First-principles data

Within revPBE, tetragonal barium titanium oxide ((100) biaxial strain, ε$_{∥}$ = +3%, ε$_{⊥}$ = 0) is found to have a computed VBM–CBM gap of 1.8 eV. When unstrained BaTiO3 (tetragonal, P4mm) is measured, the band gap is 3.2 eV (approximate). Within RPBE, CoFeMn (Fmm2, no. 42) is found to have a net magnetic moment μ of 0.0 μB per atom.